Simulation summary

crystal  symmetry  functional  remark  mixing energy relative to HfZrNb2O8 and HfZrGe2O8 in the P422 structure [meV per atom]
HfZrNbGeO8  P222  revTPSS  doubtful: it includes the strain energy of another functional's geometry  -39.11